Task: estimate the HSE06 result for CdMgZnTe3 [Cc] (remark: doubtful: it includes the strain energy of another functional's geometry).
Answer: E_mix (ref. CdZn₂Te₃ and CdMg₂Te₃, both Cc) 3.414 meV/atom